First-principles data

r²SCAN run on Ca2LiNb3O10(001) in #14 finished: surface formation energy = 0.40 J/m²
r²SCAN run on NiSn in #194 finished: net magnetic moment μ = 0.00 Bohr magnetons per atom
HSE06 run on CsTe4Se2 in P1 finished: theoretical E_g^dir = 1.37 eV
HSE06 run on ordered SiSe0.75S0.25 in #31 finished: theoretical E_g^dir = 0.53 eV
r²SCAN run on AlInTe3 in #9 finished: high-frequency dielectric constant ε_∞ (r2SCAN) = 8.19
rev-vdW-DF2 run on LiBa2Ge in R3m finished: ΔE_f = -0.39 eV/atom
HSE06 run on AgHg2AlSe4 in I-42m finished: theoretical E_g^dir = 0.99 eV
the Boltzmann equation for a metal (on r²SCAN's electron-phonon coupling, with PBEsol's spin-orbit correction) run on ordered Hf0.8Ti0.2C in #87 finished: electron mean free path λ at 300 K (r2SCAN, with any SOC correction) = 20.9 nm, intrinsic (phonon-limited) resistivity ρ_e-ph at T = 300 K (r²SCAN plus SOC correction, if any) = 17.21 μΩ·cm, r2SCAN square-wire resistivity ρ (w = 8 nm, T = 300 K, any SOC correction included) = 45.0 μΩ·cm, electron momentum relaxation time at 300 K (Drude model) = 25.32 fs, ρ_max/ρ_min over directions (r2SCAN, SOC-corrected where applicable) = 1.05, phonon-limited resistivity at 300 K along the most conductive direction (r2SCAN, with any spin-orbit correction) = 16.94 μΩ·cm
r²SCAN run on ZnNi4O5 in C2/m finished: volume = 9.2 Å³ per atom
r²SCAN run on Al2GdPd5 in #139 (remark: the magnetic order is undecided) finished: net magnetic moment μ = 0.00 Bohr magnetons per atom
PBEsol run on ordered TiGe1.5Si0.5 in #51 finished: electrical resistivity at 300 K = 21.4 μΩ·cm
r²SCAN run on Al4As2O9 in #55 finished: net magnetic moment μ = 0.00 Bohr magnetons per atom
r²SCAN run on ZrPt2Cu in Pmmn finished: shear modulus = 71 GPa, elastic modulus = 190 GPa
Boltzmann equation in r²SCAN+rVV10 run on ordered Sn0.2Ge0.8Te0.8Se0.2 in #160 finished: off-diagonal share of the lattice thermal conductivity at 300 K from r2SCAN Boltzmann transport = 10.48 %, κ_L,max/κ_L,min at 300 K (r2SCAN, BTE) = 1.95, r2SCAN BTE phonon thermal conductivity κ_ph in the direction of poorest heat conduction at 300 K = 1.51 W/m·K, average relative linewidth ⟨Γ/ω⟩ at 300 K from the r2SCAN phonon Boltzmann equation = 1.81 %, average κ_L at 300 K (BTE, r2SCAN) = 2.47 W/m·K
rev-vdW-DF2 run on BaCu in #194 finished: ΔE_f = -0.10 eV/atom
r²SCAN with independent particles and HSEsol's gap, where absorption reaches 1 per μm run on ordered Cd0.75Zn0.25Te in #215, gap: own, wavelength: 589, thickness: 500 finished: threshold energy hν for an absorption coefficient of 1 per micron = 1.67 eV